Computed values

formula; space group; method; elastic constant C44 [GPa]; Poisson's ratio (Hill average); longitudinal speed of sound in a polycrystal [km/s]; transverse speed of sound in a polycrystal [km/s]; elastic Debye temperature [K]
Au2 Si2 Y1; No. 139; PET-OMAD-S (machine-learned potential); 52.47; 0.335; 4.285; 2.135; 272.2